Calculated properties

formula & space group & theory & remark & highest phonon wavenumber at q = 0 (without LO–TO splitting) [cm-1] \\
\hline
vanadium niobium carbide (VNb$_2$C$_2$) & #71 & DFT (PBEsol) & without LO-TO splitting & 697 \\